Calculated properties

Q: What does r²SCAN give for a neutral C vacancy (VC) (site 1 of 3) in TaHf$_{4}$C$_{5}$ (R$\bar{3}$m) (periodic cell with 30 atoms)?
A: The density of states within about 0.4 eV of the Fermi energy is 0.211 states/eV per atom.

Task: estimate the rMGGAC result for a (100) film of IrPTe (about 10 Å thick (on the ordered crystal's own axes), with S for the outermost Te).
Answer: density of states within about 0.2 eV of the Fermi energy 0.339 states/eV per atom

Q: What does GGA-PBEsol give for the (1 0 0) facet of Sn$_{3}$Ru$_{4}$Sc (I4/mmm) (11.2 Å thick film)?
A: The density of states within about 0.2 eV of the Fermi energy is 0.642 states/eV per atom.

Task: estimate the vdW-DF-cx result for Ti3Nb (Amm2).
Answer: density of states within about 0.2 eV of the Fermi energy 1.660 states/eV per atom and Fermi velocity averaged over the Fermi surface 2.551 10⁵ m/s

Task: estimate the r²SCAN result for Ca on the La site (CaLa) in Pt$_{2}$YLa (Amm2) (1 of 6 replaced).
Answer: substitution energy E$_{sub}$ 0.55 eV

Task: estimate the N12-SX result for the (1 0 1) facet of digallium pentatelluride (I4/m) (20.6 Å thick film) (remark: doubtful: it includes the strain energy of another functional's geometry).
Answer: surface energy γ 0.23 J m-2

Q: What does HSE give for the (0 1 0) facet of NiPdCo$_{4}$ (Amm2) (5.1 Å thick film) (remark: doubtful: it includes the strain energy of another functional's geometry)?
A: The surface energy γ is 1.34 J m-2.

Task: estimate the TASK result for Ga on the C site (GaC) in dolomite-type MgSrC$_{2}$O$_{6}$ (1 of 8 replaced).
Answer: net magnetic moment of the simulation cell (spin only) 0.998 μB and largest atomic spin magnetic moment 0.172 μB

Task: estimate the r²SCAN result for a neutral H interstitial defect ($\mathrm{H_{i}}$) in SnSiGe$_{2}$ (Amm2) (32-atom simulation cell, with respect to the elemental phases).
Answer: defect formation energy 1.39 eV

Task: estimate the HSE result for InSiTe$_{3}$ (P$\bar{3}$1m).
Answer: theoretical largest gap near E$_{F}$ 0.974 eV and theoretical energy separation between the highest filled and lowest empty states 0.974 eV

Q: What does HSE give for the (10$\bar{1}$0) facet of tellurium trioxide (R$\bar{3}$c) (7.2 Å thick film)?
A: The IP is 9.41 eV.

Task: estimate the HSE result for the (0001) facet of Pd$_{2}$Se$_{3}$ (R$\bar{3}$c) (10.9 Å thick film).
Answer: density of states within about 0.4 eV of the Fermi energy 0.351 states/eV per atom

Q: What does r²SCAN give for Ba$_{4}$PI$_{5}$ (C2/m)?
A: The E$_{form}$ is -2.03 eV per atom.

Task: estimate the GGA-PBEsol result for a neutral Al vacancy (VAl) (site 2 of 3) in AlCoRuNb (P4mm) (periodic cell with 48 atoms) (remark: not the ground state; doubtful).
Answer: net magnetic moment of the simulation cell (spin only) 6.77 μB

Task: estimate the r²SCAN result for the (1 1 0) facet of Ni$_{4}$PdFe (C2/m) (6.4 Å thick film).
Answer: density of states within about 0.2 eV of the Fermi energy 0.839 states/eV per atom, spin polarization P close to the Fermi level -64.68 % and largest atomic spin magnetic moment 3.264 μB

Q: What does GGA-PBEsol give for the (0 1 0) facet of cobalt pyrophosphate (P2$_{1}$/c) (9.7 Å thick film) (remark: not the ground state)?
A: The electron affinity is 5.39 eV.

Task: estimate the optB88-vdW result for RhV$_{3}$Ta$_{4}$ (P4/mmm).
Answer: density of states within about 0.4 eV of the Fermi energy 1.119 states/eV per atom

Task: estimate the HSE result for a neutral N vacancy (site 7 of 7) in Sc4In2AlN7 (Cm) (42-atom cell).
Answer: theoretical largest gap near E$_{F}$ 1.710 eV and theoretical energy separation between the highest filled and lowest empty states 0.000 eV

Q: What does r2SCAN+rVV10 give for Sb on the Sn site (SbSn) in SnAu$_{3}$P$_{7}$ (P2$_{1}$/m) (1 of 4 replaced)?
A: The substitution energy E$_{sub}$ is 1.07 eV.

Task: estimate the GGA-PBEsol result for Ti3Mo (Fm-3m).
Answer: density of states within about 0.4 eV of the Fermi energy 1.649 states/eV per atom, spin polarization P close to the Fermi level 5.89 % and largest atomic spin magnetic moment 0.747 μB

Task: estimate the r²SCAN result for the (1 1 0) facet of CuAgSc$_{4}$ (P4/mmm) (4.6 Å thick film).
Answer: work function Φ 3.22 eV

Q: What does DFT-LDA give for Ni$_{5}$Co$_{2}$Mn$_{2}$ (C2/m) (remark: doubtful: it includes the strain energy of another functional's geometry)?
A: The E$_{form}$ is 0.13 eV per atom.

Task: estimate the HSE result for Sb on the Sn site (SbSn) (site 4 of 5) in Sn$_{7}$Ge$_{2}$Si$_{7}$ (P2) (1 of 14 replaced).
Answer: density of states within about 0.4 eV of the Fermi energy 0.174 states/eV per atom

Q: What does GGA-PBEsol give for Bi$_{2}$Li$_{5}$Cs (P3m1)?
A: The C$_{44}$ is 0.99 GPa, the largest normal-mode wavenumber at the simulation cell's Brillouin-zone center is 428.8 cm-1 and the ν$_{VRH}$ is 0.326.